Computed values

DD-RSH-CAM gives interstitial Cl in tetragonal PbTiO3 [P4mm] (remark: a lower state may be missing; a charge may not be stable; a further charge may be stable; this method missed its lab check) a highest stable charge q of 3 e.

DD-RSH-CAM gives interstitial Cr in wurtzite CdSe [P63mc] (remark: a lower state may be missing; a further charge may be stable; this method missed its lab check) a highest stable charge q of 2 e and a lower limit of the stable charge states of 0.00 e.

DD-RSH-CAM predicts that Cr on Mo's site in 3R-MoS2 [R3m] (remark: this method missed its lab check) has a highest stable charge q of 0.00 e.

DFT-HSE06 gives a substitutional Zn impurity at the Cu site (Zn<sub>Cu</sub>) in cuprite (Cu<sub>2</sub>O) (remark: this method missed its lab check) a highest stable charge q of 1 e.

DD-RSH-CAM predicts that Au on Ti's site in rutile TiO2 [P42/mnm] (remark: a further charge may be stable) has a highest stable charge q of 1 e and a lower limit of the stable charge states of -3 e.

DFT-HSE06 predicts that an interstitial Si atom (Si<sub>i</sub>) in h-BN (remark: a lower state may be missing; this method missed its lab check) has a highest stable charge q of 2 e.

r²SCAN+rVV10 with HSE06 band edges gives a substitutional F impurity at the Se site (F<sub>Se</sub>) in 3R-InSe (site 3a, first coordination shell 3 × In, average site–In distance 2.65 Å) (remark: a further charge may be stable; this method missed its lab check) a highest stable charge q of 1 e and a lower limit of the stable charge states of -1 e.

DD-RSH-CAM gives a substitutional Al impurity at the Zr site (Al<sub>Zr</sub>) in ordered Hf<sub>0.5</sub>Zr<sub>0.5</sub>O<sub>2</sub> [P2<sub>1</sub>, no. 4] (alloy with ordered site occupancies) (remark: this method missed its lab check) a highest stable charge q of 1 e and a lower limit of the stable charge states of -1 e.

DFT-HSE06 predicts that an interstitial P atom (P<sub>i</sub>) in zinc-blende GaSb (remark: a lower state may be missing; this method missed its lab check) has a highest stable charge q of 1 e and a lower limit of the stable charge states of -1 e.

DFT-HSE06 gives a substitutional F impurity at the O site (F<sub>O</sub>) in sinoite (Si<sub>2</sub>ON<sub>2</sub>) (remark: the carriers may be the host's own; a further charge may be stable; this method missed its lab check) a highest stable charge q of 1 e.

DFT-HSE06 gives F on O's site in WO3 [P21/c] (on the 4e site with 2 W neighbours at a mean 1.91 Å) (remark: a further charge may be stable; this method missed its lab check) a highest stable charge q of 1 e and a lower limit of the stable charge states of 0.00 e.

DD-RSH-CAM predicts that a substitutional Zr impurity at the Ga site (Zr<sub>Ga</sub>) in CuAu-ordered Ga<sub>0.5</sub>Al<sub>0.5</sub>As (alloy with ordered site occupancies) (remark: this method missed its lab check) has a highest stable charge q of 1 e.

r²SCAN+rVV10 with HSE06 band edges gives an interstitial Ta atom (Ta<sub>i</sub>) in rhombohedral Sb<sub>2</sub>Te<sub>3</sub> (remark: a lower state may be missing; a charge may not be stable; this method missed its lab check) a highest stable charge q of 3 e and a lower limit of the stable charge states of -1 e.

DD-RSH-CAM gives an interstitial Cl atom (Cl<sub>i</sub>) in zinc-blende GaAs [F-43m, no. 216] (remark: a lower state may be missing; this method missed its lab check) a highest stable charge q of 1 e and a lower limit of the stable charge states of -1 e.

r²SCAN with HSE06 band edges gives an interstitial P atom (P<sub>i</sub>) in cubic In<sub>2</sub>O<sub>3</sub> (remark: a lower state may be missing; a further charge may be stable) a highest stable charge q of 5 e and a lower limit of the stable charge states of 0.00 e.

DD-RSH-CAM gives an interstitial Cl atom (Cl<sub>i</sub>) in ordered inverse spinel SnZn<sub>2</sub>O<sub>4</sub> [P4<sub>1</sub>22, no. 91] (remark: a lower state may be missing; a further charge may be stable; the carriers may be the host's own; a charge may not be stable; this method missed its lab check) a highest stable charge q of 3 e.

DD-RSH-CAM predicts that an interstitial Ag atom (Ag<sub>i</sub>) in quartz (SiO<sub>2</sub>) [P3<sub>2</sub>21, no. 154] (remark: a lower state may be missing; the carriers may be the host's own; a charge may not be stable; this method missed its lab check) has a highest stable charge q of 2 e.

r²SCAN with HSE06 band edges predicts that an interstitial P atom (P<sub>i</sub>) in zinc-blende AlAs [F-43m, no. 216] (remark: a lower state may be missing; the guest may have taken a host atom's site; a further charge may be stable) has a highest stable charge q of 1 e.

r²SCAN with HSE06 band edges gives a substitutional La impurity at the Hf site (La<sub>Hf</sub>) in ferroelectric orthorhombic HfO<sub>2</sub> (remark: this method missed its lab check) a highest stable charge q of 1 e and a lower limit of the stable charge states of -1 e.

r²SCAN with HSE06 band edges predicts that interstitial C in beta-Ga2O3 [C2/m] (remark: a further charge may be stable; a lower state may be missing) has a highest stable charge q of 4 e and a lower limit of the stable charge states of 0.00 e.

DD-RSH-CAM gives a substitutional O impurity at the N site (O<sub>N</sub>) in ordered Ga<sub>0.125</sub>Al<sub>0.875</sub>N [Cm, no. 8] (chemically ordered alloy, 4b position with a first shell of 3 Al and 1 Ga at a mean radius of 1.90 Å) (remark: a lower state may be missing; this method missed its lab check) a highest stable charge q of 1 e and a lower limit of the stable charge states of -1 e.

DD-RSH-CAM gives a substitutional Ni impurity at the Zn site (Ni<sub>Zn</sub>) in zinc-blende ZnTe (remark: this method missed its lab check) a highest stable charge q of 0.00 e and a lower limit of the stable charge states of -1 e.

r²SCAN+rVV10 with HSE06 band edges predicts that a substitutional C impurity at the Se site (C<sub>Se</sub>) in 2H-WSe<sub>2</sub> [P6<sub>3</sub>/mmc, no. 194] (remark: a further charge may be stable) has a highest stable charge q of 0.00 e and a lower limit of the stable charge states of -1 e.

DD-RSH-CAM predicts that a substitutional S impurity at the N site (S<sub>N</sub>) in Si<sub>2</sub>CN<sub>4</sub> [Aea2, no. 41] (Wyckoff 8b site, 1-fold coordinated by C, mean neighbour distance 1.21 Å) (remark: this method missed its lab check) has a highest stable charge q of 1 e and a lower limit of the stable charge states of -1 e.